Calculations on the reaction HCOOH* → COOH* + H* on Mo(110) precovered with 7.1 F per nm² (1.12 nm² cell) with rev-vdW-DF2 (remark: the barrier may be too high, as the path starts above the reactants' lowest state; the layer rearranges into a higher form than its reference, and a lower one may exist) yield a r(C···H) of the scissile bond in the transition structure of 1.44 Å, a ν_imag of the transition state (magnitude, slab frozen) of 544 cm^-1, a Q_ads^TS (Bader, net) of -0.82 e and a ZPE(TS) − ZPE(reactant state) of -0.14 eV.